Simulation summary

Crystal	Space group	Case	Functional	Remark	Result
Pt9Ge5As	Cmcm	far pair	DFT (r2SCAN)	-	density of states within about 0.4 eV of the Fermi energy 0.365 states/eV per atom; E_int of the pair (< 0 for attraction) 0.042 eV
tetragonal CdIn2O4	#141	gadolinium incorporated on the indium sublattice, sublattice concentration 1/8	DFT (r2SCAN)	-	net magnetic moment of the simulation cell (spin only) 7 μB; maximum local spin moment 6.905 μB
monoclinic NaLi3H4Se4	#3	-	DFT (r2SCAN)	-	volume per atom 19.8 Å^3/atom
tetragonal NaAg2Cl3 (100) surface	#139	slab thickness = 5.8 Å	r2SCAN+D4	-	VBM depth below vacuum 5.56 eV
In4GaP2As3	P1	neutral Ga-on-P antisite (next to 2 Ga and 2 In), 30-atom cell, from the pure elements	r2SCAN+D4	doubtful	E_f 2.04 eV
tetragonal Ti5Se4 (110) surface	#87	slab thickness = 13.6 Å	DFT (r2SCAN)	-	density of states within about 0.2 eV of the Fermi energy 0.668 states/eV per atom
tetragonal TaNbPd (100) surface	#129	slab thickness = 8.2 Å	DFT (r2SCAN)	-	surface energy γ 2.64 J/m²
Ta2NbP	-	slab model of the (010) surface, film thickness ~14 Å, plane indexed on the ordered lattice, V replacing the outermost Nb atoms	HSE03	-	calculated electronic band gap 0.00 eV
rhombohedral Al5PAsSb3 (11-20) surface	#160	slab thickness = 8.4 Å	hybrid DFT (HSE06)	-	calculated Eg^dir 1.776 eV
α-GeTe	-	magnesium incorporated on the germanium sublattice, sublattice concentration 1/16	WC	doubtful: it includes the strain energy of another functional's geometry	ΔE_sub -1.34 eV
Y5S6	C2/m	-	DFT (LDA)	-	density of states within about 0.4 eV of the Fermi energy 0.351 states/eV per atom
Ba2SnBi2	P4/mbm	(100) surface, 21.0 Å film	DFT (r2SCAN)	doubtful: the reference from which the result counts may be unsound	surface energy γ 0.27 J/m²